According to DFT (PBEsol), orthorhombic BiFeI in Pmn2₁, No. 31 (-0.75% [001] uniaxial strain) has a longest distance from Bi to its first shell of neighbours of 2.662 Å.